First-principles data

Q: What does PET-MAD-S 1.6+D3(BJ) (machine-learned potential) give for Br substituting for Se (site 2 of 3) in BaSe3 (P21212) (1 in 24)?
A: The energy of substitution is -0.93 eV.